TASK gives near-interface H interstitial in the o-HfO2(100)/a-SiO2 stack (amorphous SiO2 layer, 1.9 Å away from interface 1, bonded to 1 oxygen when the charge is +1 and to 1 silicon when it is -1) (remark: one site in one model; shallow levels aren't counted; its depth differs with its charge) a favoured charge state with the Fermi level at the valence band edge of orthorhombic HfO2 of 1 e and a most stable charge state for E_F at the conduction band minimum of orthorhombic HfO2 of -1 e.